Crystal & Space group & Theory & max. atomic moment [μ_B] & μ_0M [T] & Energetic preference for ferromagnetism over the lowest-lying alternative ordering [meV per magnetic atom] \\
\hline
MgMnO2 & R-3m & r²SCAN+U & 4.24 & 0.00 & -43 \\